Relaxed structures from a DFT study of these cases:
- C on Si's site with added H near the interface of nitrided SiO2 on the polar faces of 4H-SiC
- C on Si's site near the interface of nitrided SiO2 on the polar faces of 4H-SiC

They can include metastable forms and reference structures, such as a clean host or a free molecule. Learned potentials proposed many of the starting structures, and made any amorphous part.

A periodic cell (C84H4N13O62Si121, net moment 1 μB), relaxed in r2SCAN:
284
Lattice="11.0972 0 0 -0.4268 11.089 0 -0.4669 -0.38 26.8402" pbc="T T T"
C 7.985 0.696 0.546
C 2.029 2.055 0.709
C 3.29 7.288 0.698
C 0.211 7.941 0.688
C 10.129 2.936 0.794
C 6.343 6.509 0.76
N 5.007 1.369 0.928
C 1.216 5.052 0.861
N 8.377 8.778 0.891
N 5.408 9.559 0.87
N 2.452 10.242 0.942
N 10.545 10.964 0.897
N 7.097 3.599 0.975
N 4.196 4.277 0.974
N 9.251 5.817 1.01
Si 9.729 1.129 1.307
Si 5.031 7.846 1.286
Si 1.996 8.544 1.338
Si 10.049 9.281 1.298
Si 7.106 10 1.258
Si 1.579 0.319 1.358
Si 6.682 1.894 1.357
Si 3.76 2.581 1.364
Si 0.764 3.326 1.424
Si 8.778 4.128 1.436
Si 5.845 4.769 1.439
Si 2.947 5.509 1.423
Si 8.051 7.068 1.409
Si 4.141 10.75 1.365
Si -0.157 6.242 1.467
C 1.581 0.369 3.25
C 9.686 1.125 3.214
C 6.713 1.846 3.248
C 4.998 7.763 3.203
C 1.996 8.488 3.234
C 10.13 9.229 3.213
C 7.133 10.019 3.189
C 3.716 2.581 3.261
C 0.748 3.324 3.292
C 8.834 4.078 3.304
C 5.86 4.817 3.306
C 2.886 5.554 3.293
C -0.115 6.277 3.319
C 7.984 7.047 3.284
C 4.145 10.723 3.253
Si 8.841 10.477 3.848
Si 6.28 0.129 3.883
Si 3.29 0.859 3.894
Si 0.303 1.594 3.886
Si 8.41 2.342 3.893
Si 5.429 3.078 3.904
Si 2.456 3.817 3.913
Si 10.551 4.55 3.926
Si 7.56 5.318 3.927
Si 4.587 6.051 3.907
Si 1.595 6.776 3.91
Si 9.695 7.528 3.909
Si 6.705 8.287 3.864
Si 3.715 8.995 3.867
Si 0.726 9.729 3.876
C 6.281 0.123 5.786
C 3.295 0.858 5.79
C 0.304 1.593 5.78
C 8.416 2.338 5.788
C 5.434 3.079 5.794
C 2.451 3.817 5.797
C 10.555 4.554 5.807
C 7.562 5.312 5.81
C 4.585 6.048 5.795
C 1.594 6.775 5.8
C 9.696 7.523 5.797
C 6.703 8.27 5.772
C 3.718 8.989 5.775
C 0.733 9.722 5.776
C 8.842 10.467 5.757
Si 1.586 0.356 6.401
Si 9.694 1.097 6.397
Si 6.711 1.845 6.42
Si 3.729 2.584 6.417
Si 0.742 3.319 6.414
Si 8.838 4.071 6.411
Si 5.856 4.809 6.426
Si 2.881 5.544 6.414
Si -0.12 6.289 6.415
Si 7.987 7.039 6.424
Si 5.004 7.77 6.415
Si 2.015 8.498 6.423
Si 10.123 9.245 6.413
Si 7.136 9.984 6.411
Si 4.146 10.713 6.415
C 1.588 0.347 8.283
C 9.694 1.091 8.279
C 6.71 1.847 8.311
C 3.732 2.581 8.3
C 0.743 3.318 8.299
C 8.833 4.075 8.285
C 5.853 4.804 8.316
C 2.886 5.535 8.292
C -0.122 6.292 8.293
C 7.993 7.035 8.321
C 5.008 7.76 8.304
C 2.018 8.49 8.323
C 10.128 9.247 8.309
C 7.136 9.979 8.31
C 4.146 10.709 8.315
Si -0.112 -0.118 8.938
Si 7.99 0.615 8.94
Si 5.001 1.348 8.945
Si 2.035 2.053 8.908
Si 10.099 2.825 8.874
Si 7.137 3.577 8.941
Si 1.173 5.076 8.9
Si 9.278 5.791 8.938
Si 6.284 6.529 8.948
Si 3.31 7.248 8.94
Si 4.15 4.302 8.957
Si 0.3 8.007 8.954
Si 8.428 8.763 8.957
Si 5.428 9.477 8.95
Si 2.434 10.218 8.958
C 10.088 2.826 10.723
C -0.116 -0.101 10.843
C 7.986 0.622 10.839
C 4.992 1.345 10.839
C 2.035 2.028 10.781
C 7.144 3.581 10.837
C 1.175 5.085 10.765
C 9.286 5.791 10.84
C 6.296 6.524 10.846
C 3.321 7.219 10.83
C 4.153 4.289 10.873
C 0.296 8.008 10.865
C 8.441 8.778 10.866
C 5.421 9.465 10.854
C 2.424 10.201 10.873
Si 0.733 3.312 11.175
Si 9.701 1.141 11.447
Si 8.871 4.058 11.444
Si 8.01 7.04 11.444
Si 2.034 8.434 11.432
Si 1.566 0.342 11.545
Si 6.695 1.859 11.45
Si 3.695 2.558 11.486
Si 5.871 4.8 11.489
Si 2.861 5.506 11.501
Si -0.107 6.268 11.5
Si 5.008 7.725 11.495
Si 10.158 9.294 11.515
Si 7.124 9.99 11.47
Si 4.139 10.709 11.468
C 0.725 3.313 12.9
C 9.691 1.193 13.344
C 6.665 1.875 13.321
C 8.039 7.076 13.303
C 2.131 8.309 13.261
C 3.64 2.531 13.402
C 8.902 4.058 13.362
C 5.908 4.808 13.407
C 5.013 7.693 13.429
C 7.098 10.009 13.359
C 4.121 10.694 13.353
C 2.846 5.447 13.454
C -0.105 6.262 13.458
C 10.191 9.431 13.47
C 1.442 0.295 13.637
H 1.398 9.067 13.564
Si 0.31 1.845 13.944
Si 8.38 2.376 13.931
Si 2.205 3.697 13.917
Si -0.375 4.392 13.92
Si 7.676 5.339 13.929
Si 3.731 8.952 13.899
Si 6.231 0.155 13.965
Si 5.394 3.096 14.008
Si 9.725 7.633 13.963
Si 6.727 8.255 13.984
Si 8.778 10.589 13.963
Si 3.262 0.793 14.072
Si 4.567 5.942 14.071
Si 1.613 6.708 14.072
C 0.267 10.127 14.249
C 0.706 3.309 15.225
O 7.961 5.456 15.546
H 6.721 8.247 15.465
O 3.412 9.07 15.498
O 8.358 2.217 15.572
N 0.532 9.618 15.612
O 8.528 10.766 15.601
N 6.276 0.415 15.714
O 3.608 0.933 15.684
O 4.567 5.687 15.718
N 9.431 7.823 15.654
N 5.342 3.093 15.773
N 1.627 6.963 15.834
Si 7.895 0.784 16.209
Si 1.991 8.676 16.161
Si 5.023 1.457 16.328
H 0.682 3.298 16.314
Si 8.998 6.344 16.414
O 10.409 5.529 16.648
Si 10.352 8.899 16.63
Si 5.023 4.5 16.751
Si 0.615 6.404 17.136
O 0.004 7.839 17.63
O 6.157 5.169 17.716
O 2.305 8.933 17.709
O 7.902 0.925 17.785
O 8.294 6.731 17.781
O 9.656 9.761 17.819
O 4.867 1.528 17.947
O 3.932 3.966 17.867
Si 6.926 6.335 18.526
O 1.163 5.8 18.559
O 6.068 7.698 18.659
O 0.404 0.602 18.753
Si 4.009 2.635 18.802
O 2.514 2.093 19.085
Si 10.034 10.52 19.195
Si 7.652 0.446 19.297
Si 2.443 9.012 19.302
O 6.109 10.351 19.334
Si 1.732 0.824 19.662
O 3.966 8.739 19.727
Si 5.564 8.848 19.679
O 2.204 10.566 19.684
O 9.083 -0.066 19.814
O 7.457 5.801 19.949
Si 0.699 6.475 20
O 1.446 7.936 20.014
O 7.395 1.792 20.149
O 10.159 6.266 20.112
O 4.688 2.862 20.242
O -0.377 9.825 20.529
Si 8.837 5.542 20.757
O 8.973 3.913 20.886
O 6.102 8.454 21.147
O 1.229 0.974 21.212
Si 7.953 2.734 21.358
O 1.224 5.761 21.362
Si 5.176 2.647 21.764
Si 0.159 10.685 21.827
O 6.596 3.412 21.954
O 7.529 10.432 22.106
O 5.472 1.097 22.164
O 8.588 6.161 22.219
O 8.685 1.819 22.483
Si 6.543 9.214 22.487
O 10.463 -0.079 22.808
O 4.022 3.134 22.77
O 1.269 9.951 22.756
Si 8.922 0.294 22.981
Si 1.31 5.821 22.973
O 5.282 9.832 23.281
O 2.358 6.953 23.447
O 7.314 8.179 23.414
Si 5.268 0.27 23.542
O 1.854 4.396 23.479
Si 7.73 6.633 23.482
O 6.401 5.724 23.668
O -0.085 6.129 23.724
O 3.699 0.279 23.838
Si 3.188 3.688 24.026
Si 2.032 10.391 24.125
O 8.544 -0.016 24.542
O 4.6 7.344 24.707
O 6.102 0.899 24.803
O 4.186 4.715 24.78
Si 5.299 5.882 24.831
O 8.646 6.574 24.794
Si 3.002 7.559 24.791
O 2.586 9.098 24.9
O 1.5 0.151 25.104
O 2.629 2.573 25.06
Si 10.128 6.059 25.081
O -0.058 2.172 25.203
O 8.27 2.353 25.34
O 9.959 4.476 25.447
Si 7.576 0.864 25.512
Si 1.421 1.668 25.671
Si 9.726 2.915 25.814
O 2.524 6.74 26.117
O -0.282 7.139 26.117
O 6.136 5.864 26.209
H 0.789 4.679 26.611

A periodic cell (C84H4N13O62Si121, charge +1), relaxed in r2SCAN:
284
Lattice="11.0972 0 0 -0.4268 11.089 0 -0.4669 -0.38 26.8402" pbc="T T T"
C 7.994 0.692 0.532
C 2.023 2.054 0.72
C 3.281 7.281 0.704
C 0.204 7.945 0.694
C 10.126 2.935 0.802
C 6.337 6.513 0.761
N 5.001 1.375 0.925
C 1.21 5.055 0.875
N 8.37 8.781 0.892
N 5.4 9.563 0.872
N 10.541 10.967 0.904
N 7.09 3.607 0.973
N 4.187 4.282 0.98
N 9.245 5.822 1.013
N 2.444 10.248 0.95
Si 9.726 1.131 1.312
Si 6.68 1.898 1.34
Si 5.022 7.85 1.285
Si 1.988 8.548 1.336
Si 10.041 9.286 1.3
Si 7.1 10.004 1.254
Si 1.572 0.321 1.368
Si 3.753 2.586 1.367
Si 0.759 3.329 1.432
Si 8.771 4.133 1.433
Si 5.836 4.774 1.44
Si 2.938 5.511 1.437
Si 8.044 7.074 1.41
Si 4.134 10.756 1.365
Si -0.164 6.247 1.474
C 9.675 1.133 3.219
C 6.703 1.855 3.241
C 4.985 7.772 3.205
C 1.984 8.496 3.236
C 10.116 9.238 3.217
C 7.12 10.028 3.189
C 1.569 0.378 3.258
C 3.704 2.59 3.266
C 0.737 3.333 3.301
C 8.822 4.087 3.304
C 5.847 4.828 3.309
C 2.873 5.562 3.305
C -0.128 6.287 3.326
C 7.971 7.057 3.287
C 4.134 10.733 3.255
Si 8.827 10.487 3.848
Si 6.268 0.141 3.879
Si 3.278 0.869 3.896
Si 0.29 1.604 3.889
Si 8.396 2.353 3.891
Si 5.418 3.088 3.9
Si 2.444 3.828 3.92
Si 10.537 4.56 3.927
Si 7.547 5.328 3.925
Si 4.574 6.063 3.91
Si 1.582 6.786 3.913
Si 9.68 7.538 3.91
Si 6.689 8.298 3.863
Si 3.701 9.006 3.866
Si 0.712 9.738 3.877
C 6.262 0.141 5.788
C 3.277 0.876 5.794
C 0.286 1.609 5.785
C 8.396 2.354 5.79
C 5.418 3.095 5.795
C 2.434 3.836 5.809
C 10.534 4.57 5.811
C 7.543 5.328 5.811
C 4.566 6.067 5.803
C 1.574 6.793 5.807
C 9.675 7.539 5.8
C 6.68 8.286 5.778
C 3.698 9.008 5.779
C 0.713 9.739 5.778
C 8.822 10.483 5.76
Si 1.568 0.373 6.399
Si 9.673 1.114 6.394
Si 6.691 1.863 6.42
Si 3.713 2.602 6.416
Si 0.721 3.336 6.412
Si 8.817 4.087 6.409
Si 5.837 4.827 6.422
Si 2.861 5.567 6.421
Si -0.142 6.306 6.412
Si 7.964 7.055 6.419
Si 4.978 7.789 6.421
Si 1.993 8.517 6.42
Si 10.103 9.261 6.41
Si 7.114 10.003 6.407
Si 4.127 10.733 6.413
C 1.568 0.369 8.285
C 9.669 1.113 8.279
C 6.684 1.87 8.32
C 3.713 2.607 8.305
C 0.717 3.34 8.3
C 8.806 4.096 8.289
C 5.827 4.829 8.319
C 2.858 5.57 8.311
C -0.15 6.313 8.296
C 7.963 7.055 8.32
C 4.971 7.787 8.324
C 1.987 8.52 8.324
C 10.103 9.267 8.31
C 7.11 10.003 8.311
C 4.121 10.734 8.319
Si -0.136 -0.096 8.928
Si 7.966 0.639 8.939
Si 2.013 2.081 8.895
Si 10.072 2.845 8.871
Si 7.109 3.602 8.941
Si 1.142 5.097 8.896
Si 9.249 5.813 8.932
Si 6.254 6.555 8.941
Si 0.277 8.029 8.95
Si 8.398 8.785 8.943
Si 5.402 9.509 8.95
Si 4.975 1.369 8.951
Si 4.124 4.332 8.951
Si 3.26 7.294 8.963
Si 2.412 10.241 8.957
C 10.059 2.848 10.727
C -0.134 -0.082 10.832
C 7.961 0.651 10.844
C 2.015 2.065 10.765
C 7.108 3.614 10.85
C 1.139 5.105 10.767
C 9.249 5.814 10.841
C 6.252 6.561 10.844
C 8.404 8.799 10.85
C 4.963 1.367 10.863
C 4.12 4.334 10.874
C 3.241 7.294 10.89
C 0.262 8.024 10.864
C 5.396 9.504 10.861
C 2.403 10.236 10.877
Si 0.706 3.331 11.167
Si 9.684 1.155 11.44
Si 8.84 4.079 11.442
Si 7.972 7.068 11.433
Si 1.558 0.382 11.511
Si 6.669 1.887 11.454
Si 3.666 2.598 11.474
Si 5.835 4.844 11.475
Si 2.816 5.554 11.48
Si -0.142 6.284 11.487
Si 4.96 7.774 11.469
Si 1.939 8.531 11.53
Si 10.121 9.301 11.473
Si 7.106 10.018 11.466
Si 4.111 10.724 11.495
C 0.706 3.299 12.897
C 9.688 1.19 13.343
C 6.641 1.913 13.332
C 7.989 7.099 13.301
C 3.622 2.591 13.396
C 8.867 4.071 13.366
C 5.864 4.869 13.443
C 2.788 5.54 13.43
C 4.926 7.759 13.379
C 10.241 9.369 13.39
C 7.115 10.029 13.36
C 4.112 10.698 13.427
C 1.512 0.259 13.518
C -0.156 6.245 13.456
C 1.806 8.625 13.474
Si 0.32 1.793 13.926
Si 8.372 2.383 13.935
Si 2.164 3.735 13.917
Si -0.407 4.367 13.917
Si 7.657 5.37 13.939
Si 4.51 6.029 13.947
Si 9.698 7.623 13.932
Si 6.243 0.181 13.973
Si 3.268 0.842 14.048
Si 5.359 3.15 13.994
Si 6.677 8.294 13.965
Si 3.609 8.977 13.992
C 0.598 9.788 13.985
Si 8.832 10.575 13.972
Si 1.502 6.783 14.092
C 0.69 3.286 15.221
H 6.661 8.253 15.448
N 0.437 9.78 15.461
O 8.362 2.244 15.577
O 7.934 5.512 15.554
N 9.527 7.822 15.637
O 3.655 8.579 15.615
O 8.518 10.776 15.594
N 6.284 0.481 15.71
O 3.61 0.976 15.682
N 5.259 3.215 15.759
O 4.348 5.951 15.897
N 1.73 6.547 15.863
H 1.173 10.305 15.921
Si 7.917 0.804 16.212
Si 5.038 1.52 16.303
H 0.672 3.278 16.311
Si 8.97 6.403 16.424
Si 3.197 7.248 16.401
Si -0.57 8.871 16.562
O 10.335 5.551 16.727
Si 4.944 4.536 16.828
Si 0.61 6.316 17.178
O 0.277 7.865 17.549
O 6.088 5.26 17.701
O 8.207 6.863 17.741
O 7.946 0.917 17.785
O 9.766 9.652 17.768
O 5.024 1.601 17.917
O 3.878 3.949 17.923
O 3.125 7.632 17.947
Si 6.883 6.415 18.534
O 1.092 5.654 18.593
O 5.956 7.73 18.69
O 0.365 0.515 18.787
Si 4.019 2.55 18.789
O 2.087 10.094 18.797
O 2.627 1.752 18.851
Si 2.624 8.598 19.195
Si 10.037 10.378 19.182
Si 7.678 0.411 19.285
O 6.066 10.386 19.328
Si 1.878 0.425 19.355
O 9.055 -0.253 19.759
Si 5.584 8.893 19.766
O 7.445 5.83 19.914
Si 0.682 6.344 20.04
O 1.518 7.759 20.029
O 3.987 8.869 20.018
O 10.138 6.258 20.113
O 7.461 1.746 20.155
O 4.588 2.797 20.258
O -0.371 9.662 20.508
Si 8.807 5.548 20.756
O 8.934 3.924 20.863
O 1.764 0.436 20.982
O 6.315 8.466 21.128
Si 7.942 2.732 21.357
O 1.176 5.631 21.405
Si 5.136 2.607 21.772
Si 0.291 10.522 21.751
O 6.553 3.388 21.9
O 5.454 1.065 22.155
O 8.566 6.164 22.214
O 7.672 10.44 22.154
O 8.69 1.871 22.506
Si 6.676 9.224 22.5
O 10.618 0.137 22.576
O 3.998 3.106 22.782
O 1.206 9.78 22.864
Si 9.068 0.359 22.96
Si 1.294 5.766 23.016
O 5.344 9.791 23.202
Si 5.289 0.202 23.518
Si 7.735 6.62 23.504
O 2.349 6.907 23.452
O 7.382 8.183 23.466
O 1.839 4.357 23.556
O 6.394 5.726 23.661
O -0.101 6.114 23.738
O 3.719 0.16 23.831
Si 3.193 3.655 24.062
Si 2.026 10.313 24.171
O 8.731 0.043 24.535
O 4.588 7.318 24.706
O 6.181 0.806 24.752
O 4.208 4.68 24.792
Si 5.301 5.866 24.836
O 8.636 6.515 24.818
Si 2.989 7.505 24.806
O 2.57 9.036 24.975
O 1.511 0.124 25.117
O 2.66 2.518 25.08
Si 10.128 6.041 25.106
O -0.05 2.151 25.208
O 8.272 2.363 25.343
Si 7.647 0.841 25.482
O 9.989 4.46 25.468
Si 1.426 1.642 25.684
Si 9.737 2.902 25.823
O 2.527 6.67 26.128
O -0.289 7.142 26.123
O 6.139 5.866 26.211
H 0.79 4.682 26.625

A periodic cell (C84H4N13O62Si121, charge +1), relaxed in r2SCAN:
284
Lattice="11.0972 0 0 -0.4268 11.089 0 -0.4669 -0.38 26.8402" pbc="T T T"
C 7.987 0.705 0.539
C 2.026 2.062 0.715
C 6.341 6.518 0.749
C 3.287 7.289 0.687
C 0.21 7.951 0.676
C 10.13 2.943 0.793
N 5.005 1.382 0.919
C 1.217 5.061 0.861
N 8.375 8.79 0.88
N 5.406 9.57 0.861
N 2.451 10.254 0.938
N 10.544 10.975 0.893
N 7.095 3.612 0.967
N 4.194 4.288 0.97
N 9.251 5.828 1
Si 7.104 10.012 1.243
Si 9.729 1.139 1.3
Si 6.681 1.907 1.341
Si 5.028 7.856 1.27
Si 1.995 8.554 1.319
Si 10.047 9.292 1.283
Si 1.577 0.328 1.354
Si 3.757 2.593 1.354
Si 0.764 3.336 1.419
Si 8.777 4.14 1.421
Si 5.842 4.781 1.429
Si 2.945 5.518 1.421
Si 8.049 7.08 1.393
Si 4.14 10.762 1.352
Si -0.157 6.253 1.456
C 1.579 0.383 3.246
C 9.684 1.139 3.208
C 6.71 1.863 3.237
C 4.994 7.778 3.192
C 1.994 8.501 3.221
C 10.126 9.243 3.202
C 7.129 10.033 3.178
C 4.143 10.739 3.243
C 3.713 2.597 3.255
C 0.746 3.34 3.288
C 8.831 4.094 3.293
C 5.856 4.834 3.299
C 2.883 5.568 3.291
C -0.119 6.293 3.311
C 7.98 7.062 3.272
Si 6.699 8.303 3.849
Si 8.838 10.492 3.832
Si 6.278 0.146 3.866
Si 3.289 0.876 3.88
Si 0.3 1.611 3.873
Si 8.407 2.36 3.877
Si 5.427 3.096 3.89
Si 2.454 3.835 3.905
Si 10.547 4.566 3.911
Si 7.556 5.335 3.913
Si 4.584 6.069 3.897
Si 1.592 6.791 3.896
Si 9.69 7.543 3.893
Si 3.712 9.011 3.851
Si 0.723 9.743 3.859
C 8.836 10.487 5.745
C 6.279 0.146 5.773
C 3.293 0.882 5.78
C 0.3 1.615 5.769
C 8.411 2.36 5.775
C 5.433 3.103 5.785
C 2.448 3.843 5.794
C 10.547 4.575 5.795
C 7.556 5.333 5.8
C 4.58 6.072 5.792
C 1.587 6.796 5.792
C 9.687 7.542 5.785
C 6.694 8.29 5.766
C 3.713 9.011 5.765
C 0.728 9.742 5.762
Si 1.583 0.379 6.375
Si 9.688 1.119 6.374
Si 6.707 1.869 6.403
Si 3.729 2.61 6.399
Si 0.735 3.343 6.394
Si 8.832 4.093 6.395
Si 5.851 4.833 6.414
Si 2.876 5.572 6.407
Si -0.129 6.309 6.395
Si 7.977 7.058 6.407
Si 4.994 7.792 6.408
Si 2.009 8.519 6.4
Si 10.117 9.264 6.388
Si 7.13 10.006 6.391
Si 4.146 10.738 6.394
C 1.586 0.376 8.262
C 9.687 1.117 8.26
C 6.707 1.875 8.3
C 3.733 2.617 8.286
C 0.735 3.347 8.283
C 8.825 4.1 8.274
C 5.845 4.835 8.313
C 2.876 5.576 8.298
C -0.134 6.314 8.279
C 7.98 7.057 8.312
C 4.991 7.789 8.313
C 2.007 8.521 8.306
C 10.12 9.268 8.29
C 7.131 10.004 8.296
C 4.148 10.739 8.298
Si -0.12 -0.093 8.895
Si 7.985 0.641 8.92
Si 4.999 1.38 8.926
Si 2.034 2.091 8.865
Si 10.091 2.85 8.853
Si 7.129 3.606 8.928
Si 4.141 4.34 8.947
Si 1.162 5.104 8.884
Si 9.265 5.816 8.923
Si 6.271 6.56 8.946
Si 3.286 7.294 8.949
Si 0.293 8.027 8.918
Si 8.416 8.784 8.925
Si 5.426 9.507 8.939
Si 2.44 10.247 8.913
C 2.042 2.079 10.737
C 10.084 2.849 10.709
C -0.113 -0.085 10.807
C 7.988 0.648 10.824
C 4.992 1.383 10.829
C 7.132 3.615 10.83
C 1.16 5.113 10.756
C 9.268 5.815 10.834
C 0.282 8.021 10.835
C 8.428 8.795 10.839
C 2.438 10.245 10.827
C 4.136 4.346 10.869
C 6.273 6.567 10.855
C 3.27 7.295 10.885
C 5.427 9.499 10.851
Si 0.727 3.341 11.148
Si 1.59 0.39 11.408
Si 9.703 1.159 11.416
Si 6.7 1.89 11.436
Si 8.86 4.076 11.433
Si 7.995 7.066 11.446
Si 1.97 8.534 11.435
Si 10.142 9.291 11.416
Si 4.155 10.743 11.446
Si 3.699 2.61 11.46
Si 5.859 4.84 11.485
Si 2.831 5.56 11.504
Si -0.126 6.279 11.48
Si 4.983 7.775 11.509
Si 7.136 10.017 11.459
C 0.74 3.297 12.876
C 9.721 1.188 13.318
C 6.683 1.899 13.307
C 8.029 7.111 13.316
C 4.168 10.728 13.342
C 3.649 2.593 13.376
C 8.896 4.062 13.357
C 5.89 4.854 13.403
C -0.135 6.242 13.443
C 4.923 7.763 13.44
C 1.797 8.697 13.382
C 10.355 9.385 13.406
C 7.175 10.019 13.352
C 1.553 0.201 13.468
C 2.792 5.561 13.452
C 0.726 9.795 13.556
Si 6.293 0.173 13.948
Si 0.345 1.787 13.879
Si 8.398 2.374 13.93
Si 2.198 3.74 13.906
Si -0.382 4.355 13.907
Si 7.667 5.36 13.923
Si 3.628 9.054 13.943
Si 3.329 0.835 14.002
Si 5.41 3.131 13.996
Si 9.751 7.618 13.981
Si 6.698 8.294 13.99
Si 8.887 10.586 13.965
Si 4.531 5.987 14.078
Si 1.501 6.801 14.108
C 0.732 3.249 15.199
O 7.948 5.479 15.533
H 6.714 8.282 15.471
O 3.635 0.934 15.629
O 8.395 2.195 15.568
O 3.416 8.986 15.561
O 8.614 10.764 15.596
N 6.322 0.406 15.689
O 4.516 5.673 15.712
N 9.564 7.805 15.695
N 5.36 3.096 15.75
N 1.543 6.884 15.883
Si 7.945 0.756 16.209
Si 5.063 1.452 16.292
H 0.71 3.213 16.288
N 0.77 9.499 16.294
Si 8.995 6.327 16.427
Si 2.153 8.442 16.421
H 0.901 10.493 16.435
Si 4.997 4.487 16.746
O 10.353 5.416 16.662
Si 10.429 8.741 16.885
Si 0.578 6.228 17.218
O 6.118 5.169 17.707
O 8.222 6.772 17.74
O 7.931 0.853 17.785
O 3.904 3.903 17.832
O 4.926 1.5 17.905
O -0.072 7.579 17.857
O 2.739 8.225 17.894
O 9.589 9.595 17.966
Si 6.879 6.34 18.526
O 1.165 5.593 18.609
Si 3.988 2.554 18.749
O 5.966 7.668 18.701
O 0.323 0.519 18.765
O 2.522 1.896 18.9
Si 7.625 0.414 19.307
O 2.104 10.32 19.31
Si 9.977 10.445 19.287
Si 2.535 8.761 19.402
O 6.08 10.321 19.354
Si 1.756 0.638 19.527
Si 5.581 8.818 19.78
O 9.039 -0.088 19.874
O 7.449 5.788 19.921
Si 0.695 6.319 20.041
O 7.343 1.772 20.128
O 10.155 6.17 20.135
O 1.464 7.773 20.12
O 3.996 8.764 20.079
O 4.577 2.781 20.221
O -0.402 9.769 20.605
Si 8.803 5.507 20.768
O 8.906 3.881 20.897
O 1.456 0.794 21.121
O 6.3 8.41 21.159
Si 7.872 2.714 21.354
O 1.206 5.588 21.398
Si 5.091 2.609 21.744
Si 0.214 10.659 21.844
O 6.5 3.397 21.905
O 5.42 1.07 22.151
O 8.558 6.16 22.215
O 7.639 10.386 22.176
O 8.59 1.822 22.501
Si 6.631 9.185 22.525
O 3.94 3.109 22.744
O 10.545 0.113 22.763
O 1.251 9.889 22.818
Si 8.977 0.332 23.004
Si 1.289 5.76 23.002
O 5.315 9.802 23.223
O 2.344 6.906 23.433
Si 5.278 0.224 23.526
Si 7.723 6.598 23.506
O 7.324 8.151 23.509
O 1.81 4.363 23.597
O 6.396 5.684 23.663
O -0.109 6.129 23.715
O 3.72 0.202 23.874
Si 3.174 3.648 24.05
Si 2.036 10.34 24.172
O 8.64 0.013 24.573
O 4.587 7.301 24.682
O 6.146 0.853 24.764
O 4.204 4.659 24.78
Si 5.295 5.846 24.823
O 8.632 6.503 24.818
Si 2.99 7.504 24.781
O 2.569 9.037 24.94
O 1.506 0.115 25.139
O 2.656 2.51 25.076
Si 10.131 6.043 25.087
O -0.055 2.143 25.204
O 8.268 2.37 25.343
Si 7.605 0.865 25.503
O 10.003 4.461 25.457
Si 1.421 1.64 25.68
Si 9.737 2.906 25.812
O 2.53 6.681 26.113
O -0.284 7.144 26.107
O 6.13 5.858 26.202
H 0.797 4.686 26.611
